Computed values

* tetragonal CaPd2As2 (space group I4/mmm): r2SCAN net spin moment 0.00 μB per atom
* orthorhombic Ca2Ni3Si6 (space group Cmmm): r2SCAN net spin moment 0.00 μB per atom
* TaS2Cl2 (space group C2/m): PBE net spin moment 0.00 μB per atom
* triclinic K2V4O9 (space group P-1): r2SCAN+U net spin moment 0.00 μB per atom
* orthorhombic CrOCl (space group Pmmn): r2SCAN+U+rVV10 (remark: the magnetic order is undecided) net spin moment 1.00 μB per atom
* hexagonal NaSrAs (space group P-62m): r2SCAN+rVV10 net spin moment 0.00 μB per atom
* tetragonal CaIF (space group P4/nmm): rev-vdW-DF2 net spin moment 0.00 μB per atom
* orthorhombic MnBO3 (space group Pnma): PBEsol net spin moment 0.00 μB per atom
* TaW2B2C (space group Cmmm): r2SCAN net spin moment 0.00 μB per atom
* trigonal BiInSe2 (space group P-3m1): r2SCAN+rVV10 net spin moment 0.00 μB per atom
* orthorhombic ThNiSi2 (space group Cmcm): r2SCAN net spin moment 0.00 μB per atom
* tetragonal Cs2ZnMnF6 (space group P4/mmm): r2SCAN net spin moment 0.00 μB per atom
* tetragonal Sr2FeO3Cl (space group I4mm): r2SCAN+U net spin moment 0.00 μB per atom
* monoclinic Yb2YF7 (space group C2/c): r2SCANh net spin moment 0.00 μB per atom
* orthorhombic antiperovskite Ba3GeO: r2SCAN net spin moment 0.00 μB per atom
* tetragonal Li2Sn5 (space group P4/mbm): PBE net spin moment 0.00 μB per atom